At the r2SCAN molecular dynamics level, the recoil ejection of Al(OH) from the surface of AlN (10-10) bearing one OH on every topmost Al atom and one H on every topmost N atom (kick along the outward normal to the group Al(OH) as a whole, which has 3 Al-N bonds to the surface and whose Al lies 2.16 Å below the highest atom, 0.93 nm² cell at 0 K, one trajectory after a recoil of 15.55 eV) shows a normal kinetic energy of Al(OH) at 6.57 fs of 13.90 eV, a normal kinetic energy of Al(OH) at 13.5 fs of 10.70 eV, a normal kinetic energy of Al(OH) at 21.32 fs of 7.55 eV, a normal kinetic energy of Al(OH) at 31.78 fs of 4.64 eV, a normal kinetic energy of Al(OH) at 43.78 fs of 2.88 eV and a normal kinetic energy of Al(OH) at 58.78 fs of 1.70 eV.